Within DFT-r2SCAN, B3LiNa2Si3 [P6_3/mcm] is found to have a formation energy from the elements of -0.06 eV/atom.